r2SCAN + a Boltzmann size-effect model predicts that CoYSi2 (space group Cmcm) (single-crystalline, (111) top surface, in-plane current with I ⟂ [10-1], specularity parameter p = 0 at all surfaces) (remark: not checked against measurements; its bulk resistivity comes from a calculation that missed its lab check) has a 295 K resistivity of a 5 nm-thick film of 115 μΩ cm, a 295 K resistivity of a 10 nm-thick film of 92.9 μΩ cm and a 295 K resistivity of a 20 nm-thick film of 82.1 μΩ cm. r2SCAN with spin–orbit coupling + a Boltzmann size-effect model predicts that YCoGe2 (space group Cmcm) (averaged over orientations, single crystal with fully diffuse surfaces) (remark: not checked against measurements; its bulk resistivity comes from a calculation that missed its lab check) has a 295 K resistivity of a 5 nm-thick film of 51.4 μΩ cm, a 295 K resistivity of a 10 nm-thick film of 40.9 μΩ cm, a 295 K resistivity of a 20 nm-thick film of 35.5 μΩ cm and a 295 K resistivity of a 50 nm-thick film of 32.5 μΩ cm.